Simulation summary

Li59RhNb12O60 (P2/m); DFT (r2SCAN); formation energy: -2.44 eV/atom
α-V2O5 (Pmmn); DFT (r2SCAN); formation energy: -2.47 eV/atom [expt.: formation enthalpy -380 kcal/mol (298 K)]